Computed values

Within r²SCAN+U, CsVF₃ (#166) is found to have a shear modulus of 21 GPa and a Young's modulus of 53 GPa.